DFT results

RbCr3Se3 [P6_3/m] by r2SCAN → occupation n_4p per Rb atom 6.0, DOS-weighted average of E − E_VBM over occupied Rb 4p states -11.46 eV, occupation n_3d per Cr atom 4.9, DOS-weighted average of E − E_VBM over occupied Cr 3d states -1.63 eV, occupation n_4p per Se atom 4.8, DOS-weighted average of E − E_VBM over occupied Se 4p states -3.15 eV